compound & symmetry & system & functional & remark & result \\
\hline
tetragonal (P42/nmc) ZrO2 with La on 6.25% of the cation sites and compensating vacancies on 1.56% of the O sites, with the dopants filling adjacent cation planes in turn, normal to the polar phase's c axis & - & stress-free, Zr30La2O63 cell & DFT (PBEsol) & the same calculation in r2SCAN+rVV10 missed its lab check & energy relative to the polar Pca21 phase -3.8 meV per formula unit \\
gas-phase reaction WF3 → WF2 + F & - & - & a collision-limit estimate on CCSD(T)//PBE0-D3(BJ) & not checked against measurements; spin-orbit coupling is treated only roughly; a ground state's spin is unsure & log10 of an upper bound on the high-pressure rate constant in s⁻¹ (200 °C) -41.7; log10 of an upper bound on the high-pressure rate constant in s⁻¹ (300 °C) -31.8; log10 of an upper bound on the high-pressure rate constant in s⁻¹ (400 °C) -24.8 \\
a-InGaZnO (In:Ga:Zn = 4:2:3) & - & O atom (bonded to 4 In; 2.66 Å from the defect) at interstitial H (charge -1; as H on metal; nearest metals Zn at 1.6 Å, In at 1.9 Å, In at 2.4 Å, In at 3.1 Å and In at 3.2 Å) & DFT (r2SCAN) & not checked against measurements; a learned potential made the glass; usually not the lowest form at this charge; includes a lasting rearrangement of the glass; without the cell's charged background, about 0.2 eV higher per unit of positive charge; with the core hole its sign may differ & initial-state O 1s binding-energy shift (relative to its element's mean in the defect-free film) -0.16 eV; initial-state O 1s binding-energy shift (relative to the same atom without the defect) 0.01 eV \\
a-InGaZnO (In:Ga:Zn = 1:1:2) & - & O atom (bonded to 1 In, 1 Ga and 2 Zn at 1.98 to 2.21 Å), defect-free, quenched sample 2 & DFT (r2SCAN) & such values missed their lab check; a learned potential made the glass & quadrupole coupling C_Q of ¹⁷O 1.69 MHz; field-gradient asymmetry η 0.85 \\
gas-phase dissociative ionization e⁻ + SiH2Et2 → SiH2Et⁺ + C2H5 + 2 e⁻ & - & - & CCSD(T)//ωB97X-D3(BJ) & not checked against measurements & thermochemical threshold energy at 0 K 10.73 eV \\
a-InGaZnO (In:Ga:Zn = 3:1:2) & - & O atom (bonded to 2 In and 1 Ga; 2.95 Å from the defect) at interstitial H (charge -1; as H on metal; nearest metals In at 1.7 Å, Ga at 2.9 Å, In at 3.0 Å, In at 3.4 Å and In at 3.4 Å) & HSE06 on r2SCAN geometries & such values missed their lab check; a learned potential made the glass; usually not the lowest form at this charge & quadrupole coupling C_Q of ¹⁷O 5.75 MHz \\
alpha-quartz SiO2 & P3221 & As on Si's site next to interstitial F, charge -1, spin 1/2, about C1 symmetry, nucleus: O with 2 Si at 1.61 to 1.63 Å, 4.24 Å from the atom with the most spin & r2SCAN on HSE06 geometries & this charge is never the stable one; in a test radical the isotropic part was over 25% off the all-electron value & isotropic ¹⁷O hyperfine coupling a -5.20 MHz; axial ¹⁷O hyperfine coupling b (A∥ = a + 2b) -2.27 MHz \\
SiF3-CH(SiH3)2 dissolved in water & - & before any attack on the bond shown by the dash & B3LYP-D4/C-PCM & - & Si-C distance (bond to the leaving group) 1.813 Å \\
surface reaction MoO2(NH2)Br2(ads) → MoO2(HBr)(NH)Br(ads) on Mo/N-terminated β-Mo2N(001) & - & - & rev-vdW-DF2 & - & N-H distance in the transition state (breaking bond) 2.10 Å; Br-H distance in the transition state (forming bond) 1.47 Å; magnitude of the transition state's imaginary frequency (rigid slab) 109 cm-1; net Bader charge on the adsorbate in the transition state -1.69 e; zero-point correction to the forward barrier -0.18 eV \\
CHCO(ads) → CH(ads) + CO(ads) on Ru(0001) & - & - & r2SCAN+rVV10//rev-vdW-DF2 & the same calculation in rev-vdW-DF2 missed its lab check & activation barrier from the adsorbed reactant 0.43 eV \\
TS of the protolysis AlH(CH3)2(g) + HI(g) → AlH(CH3)I(g) + CH4(g) & - & singlet path & ωB97X-D3(BJ) & - & Al-C distance (breaking bond) 2.03 Å; Al-C Mayer bond order (breaking bond) 0.85; H-I distance (breaking bond) 1.73 Å; H-I Mayer bond order (breaking bond) 0.68; Al-I distance (forming bond) 2.85 Å; Al-I Mayer bond order (forming bond) 0.39 \\
amorphous InGaZnO4 & - & Ga atom (bonded to 4 O; 2.40 Å from the defect) at interstitial H (charge -1; as a hydroxyl; nearest metals Ga at 2.4 Å, Ga at 2.5 Å, Zn at 2.8 Å, Ga at 2.9 Å and Ga at 3.1 Å) & DFT (r2SCAN) & such values missed their lab check; a learned potential made the glass; metals trap two of the electrons, and in HSE06 such forms are almost never as stable as charge +1 & quadrupole coupling C_Q of ⁷¹Ga 19.2 MHz; field-gradient asymmetry η 0.72 \\
elementary step Ti(CH3)2* + H* → Ti(CH3)* + CH4* on N/Ti-terminated TiN(100) & - & - & RPBE//rev-vdW-DF2 & a lower minimum lies just before the saddle; only an estimate, as no saddle converged & activation barrier from the separately adsorbed reactants 0.17 eV \\
bare (110)-oriented molybdenum surface & - & ordered monolayer of the carboxylic acid C3H6O2 (R-COOH → RCOO* + ½ H2, R = ethyl) & optB88-vdW on rev-vdW-DF2 geometries & this kind of calculation missed its lab check; at one density or more, a carboxylate has bent over, and binds through its carbon too & packing density with the lowest energy per molecule (out of 3.58, 4.09 and 4.77) 3.58 molecules/nm² \\
bare (111)-oriented copper surface & - & S atom (bonded to 3 Cu of the surface) of adsorbed atomic S, coverage 1.14 per nm² & r2SCAN ΔSCF on r2SCAN+rVV10 geometries & - & core-level S 2p3/2 binding energy (from the Fermi level, calibrated to one measured line) 160.65 eV \\
diamond cubic Si & Fd-3m & N on Si's site next to interstitial N, charge 0, atom: Si with 4 Si at 2.32 to 2.36 Å, 3.2 Å from the defect & r2SCAN ΔSCF & such values missed their lab check; one k-point can split like atoms by about 0.3 eV; the frozen core may make Si's shifts 10 to 20% too large & core-level Si 2p binding-energy shift (relative to the perfect crystal) -0.17 eV; initial-state part of the Si 2p shift (relative to the perfect crystal) -0.17 eV; final-state (screening) part of the Si 2p shift (relative to the perfect crystal) 0.00 eV \\